Calculated properties

At the r2SCAN+rVV10//rev-vdW-DF2 level, cyclo[CH2CH2CH2CH2CH2CH2CH2CH2] adsorbed on Ir(211) (remark: the same calculation in rev-vdW-DF2 missed its lab check) shows an adsorbate binding energy (negative = attractive) of -1.28 eV and a formation energy with CH4(g) and H2(g) as reference states of 4.91 eV.
At the r2SCAN on r2SCAN+rVV10 geometries level, a surface Co atom (bonded to 9 Co, and to Si of the adsorbate; level with the adsorbate-free surface's top heavy atom; one of 2 alike) beside the adsorbed product of the step SiMe3* → SiMe2* + Me* (earlier: SiMe3(NMe2) dissociates at its bond to NMe2) on adsorbate-free Co (0001) facet (coverage 1.19 per nm²) (remark: the product may have lower forms) shows a ground-state QTAIM charge of Co of -0.24 e, a net Bader charge of the core-ionized cobalt atom, core-hole charge included of -0.29 e, a ground-state local spin moment of Co of 1.55 μB and a spin magnetic moment localised on the cobalt site with the core-level vacancy present of 0.33 μB.
At the HISS level, O vacancy decorated with 2 Cl atoms near the amorphous HfO2/amorphous In2O3 interface (0.6 Å into the amorphous In2O3 from interface 1) (remark: one site in one model; a lower structure may be missing; not checked against measurements) shows a −ΔE for the capture of 2 free Cl atoms, with q = +2 before and after capture of 1.59 eV, a binding energy against dissociation into 2 free Cl atoms (positive = bound), at E_F = E_V of amorphous In2O3 of 1.59 eV and an E_b relative to 2 free Cl atoms (positive if bound), E_F at midgap of a-In2O3 of 1.59 eV.
At the PBE0-D3(BJ)//ωB97X-D3(BJ) level, the gas-phase dissociative electron attachment e⁻ + SnH3Et → SnH2Et + H⁻ (remark: not checked against measurements) shows a thermochemical threshold at 0 K of 2.51 eV.